Computed values

At the r2SCAN+rVV10 level, monoclinic K5BrCl4 in C2/m shows an effective mass of electrons of 0.44 m_0.
At the r2SCAN level, orthorhombic Zr7Rh2Pt2 in Imm2 shows a Bader partial charge averaged over Zr sites of 1.30 e, a Bader partial charge averaged over Rh sites of -2.33 e and a Bader partial charge averaged over Pt sites of -2.23 e.
According to r2SCAN, cubic Ba2MgIrO6 in Fm-3m has an asymptotic Curie temperature of -329 K.
At the r2SCAN level, monoclinic Mo2Pt in C2/m shows a hyperbolic bandwidth of 0.00 eV and an average interband contribution to Im(ε) in the 800–2500 nm range of 65.
At the r2SCAN level, the 193Ir Mössbauer spectrum of tetragonal La2RuIr3Ge4 in P-4m2 shows an average Mössbauer isomer shift (IS) referenced to iridium metal of 0.38 mm/s.
According to r2SCAN + SOC, orthorhombic CaZnZr2N4 in Cmcm has a magnitude of the valence-band spin splitting of 0.00 meV, a VB spin-splitting coefficient α of 0.00 eV Å, a spin splitting ΔCB of 0.00 meV and a spin-splitting coefficient α for conduction electrons of 0.00 eV Å.
At the r2SCAN level, orthorhombic W2IrB2 in Immm shows a W 5d PDOS at EF (states/eV/W atom) of 0.55, an Ir 5d PDOS at EF (states/eV/Ir atom) of 0.48 and a B 2p PDOS at EF (states/eV/B atom) of 0.072.
At the r2SCAN level, tetragonal Cr2MnGeN in I4/mcm (remark: metallic, and in good metals electrons carry most of the heat) shows a ratio of bulk to shear moduli (K/G) of 1.74, a longitudinal speed of sound of 5.59 km s⁻¹, a transverse wave speed cT of 3.19 km s⁻¹, an average acoustic velocity of 3.55 km s⁻¹, a Debye characteristic temperature of 461 K and a minimum lattice thermal conductivity κ_min of 1.3 W/m·K.
According to HSE06, rhombohedral SrMo6S8 in R-3 has an effective mass of holes mh along the highest-mass direction of 1.2 m_0, a valence-band density-of-states effective mass of 2.1 m_0 and an effective valence band density of states (300 K) of 7.5e+19 per cm³.
At the r2SCAN level, BaLaPd4In2 in P-6m2 shows a Bader partial charge averaged over Ba sites of 1.25 e, a Bader partial charge averaged over La sites of 1.56 e, a Bader partial charge averaged over Pd sites of -0.83 e and a Bader partial charge averaged over In sites of 0.26 e.
At the r2SCAN+U level, triclinic Cu2Co(AsO4)2 in P-1 shows an electron eff. mass (6° off the (100) normal) of 4.5 m_0, a me* at 9° from [011] of 18 m_0 and a me* at 18° from [01−1] of 35 m_0.
According to r2SCAN+rVV10, orthorhombic Ac3N2Cl3 in Cmcm has a ΔE_hull of 42 meV/atom, an E_coh per atom of 5.37 eV per atom, a ρ_calc of 6.91 g/cm3 and an E_form (SOC) of -2.236 eV per atom.